First-principles data

1. TlAgRb2F6 (space group #12), +2% axial strain along [100] at fixed cross-section: DFT (r2SCAN) (remark: doubtful) harmonic mean of the directional hole effective masses 1.830 m_0
2. GaAgMg2SeO3 (space group #8): LMBJ harmonic mean of the directional hole effective masses 2.232 m_0
3. monoclinic TaBiBa2O6, -4.5% axial strain along [010] at fixed cross-section: hybrid DFT (HSE06) (remark: doubtful) harmonic mean of the directional hole effective masses 0.398 m_0
4. Pb3SnO6 (space group #146): DFT (LDA) harmonic mean of the directional hole effective masses 1.150 m_0